DFT results

Mg2CdZn2O5 in R3m was studied in MACE-MPA-0 (machine-learned potential), where its atomic volume equals 13.1 A^3/atom.

InScO3 in R3c was studied in LDA, where its bulk elastic modulus equals 189 GPa.

Within GGA-PBEsol, TlSnF3 in Pm-3m is found to have a volumetric mass density of 6.355 g/cm³, an avg. NN distance rNN of 2.507 Å, an a of 4.631 Å and a ⟨d⟩ from the Tl site to its 12 NNs of 3.275 Å.

Within GGA-PBE, ordered InAs0.75P0.25 in P-43m (remark: doubtful; without LO-TO splitting) is found to have a highest Γ-point phonon frequency of 276 cm⁻¹.

Ga2AlN2P in P3m1 (+1.5% biaxial strain in the (0001) plane) was studied in PET-MAD-S 1.6 (machine-learned potential), where its atomic volume equals 13.9 A^3/atom.

Zr2CN in R-3m (-2.25% uniaxial strain along [11-20]) was studied in PET-OMAD-S (machine-learned potential), where its atomic volume equals 12.1 A^3/atom.

Within GGA-PBE, ordered In0.5Ga0.5N in R-3m is found to have an electron band mass of 0.29 m0.

AlCu in P4/mmm was studied in GGA-PBE, where its ρλ figure of merit for basal-plane transport equals 9.018 10⁻¹⁶ Ω m² and its c-axis resistivity scaling figure of merit (ρ0λ) equals 6.406 10⁻¹⁶ Ω m².

Within GGA-PBEsol, ordered Ge0.5Si0.5O2 in Cmmm is found to have a d_max from Ge to its first coordination shell of 1.923 Å.

Experimentally, CdTe (6-coordinate, Fm-3m) has a bulk modulus of 68.7 GPa (high-pressure phase). Within r²SCAN, rock-salt CdTe in Fm-3m (on the lattice of HgTe) is found to have a bulk elastic modulus of 53 GPa.

orthorhombic zinc silicon nitride in Pna21 (uniaxial [100] strain of +1%) was studied in optB88-vdW, where its calculated Eg (direct) equals 3.835 eV.

Within PET-OMat-S (machine-learned potential), Zn6MnO8 in Fm-3m is found to have an atomic volume of 10.7 A^3/atom.

silver(I) nitrate in R3m was studied in r²SCAN, where its electron band mass equals 0.89 m0.

Within rev-vdW-DF2, AuO2F6 in P-1 (at 4.5 GPa) (remark: doubtful: the average over energy may be far from the value at the Fermi level itself, and can even change the other way) is found to have a density of states within about 0.2 eV of the Fermi energy of 0.863 states/eV per atom.

PtCoNiAl in P4mm (with the lattice vectors of TiCoNiAl) was studied in PW91, where its density of states within about 0.2 eV of the Fermi energy equals 1.060 states/eV per atom, its average vF equals 1.927 10⁵ m/s, its spin polarization ratio near the Fermi energy equals -52.13 % and its maximum spin magnetic moment on a single atom equals 1.332 μB.

Within LDA, β-NaFeO2-type zinc germanium nitride is found to have a total energy with respect to the P21/c structure of -90.08 meV/atom.